With PBEsol, we obtain for FeCoGa (P3m1) (using the FeCoAl cell parameters) a calculated bandgap energy of 0.0 eV.

Calculations on CoSn4 (P4/nbm) (biaxial ε∥ = -0.5%, (001) plane) with HSE06 yield a calculated bandgap energy of 0.0 eV.

With mBEEF, we obtain for YFe4Cu3O12 (Im-3) (parallel spin alignment) a calculated bandgap energy of 0.0 eV.

Calculations on Na2ScInCl6 (R3) (R3 order with 100% unlike pairs) with DD-RSH-CAM yield a calculated bandgap energy of 5.2 eV.

With GAM, we obtain for TaW7 (C2/m) a calculated bandgap energy of 0.0 eV.

Calculations on Nb5Pb (Cmmm) (+3.6% shear strain between [001] and [100]) with OFR2 yield a calculated bandgap energy of 0.0 eV.

With DD-PBE0, we obtain for Na2AlH5 (P4/mmm) (biaxial ε∥ = +3.6%, (110) plane) a calculated bandgap energy of 4.2 eV.

Calculations on RuPt6Ag3 (P3m1) (on the lattice of RuCo6Ag3) with HSE06 yield a calculated bandgap energy of 0.0 eV.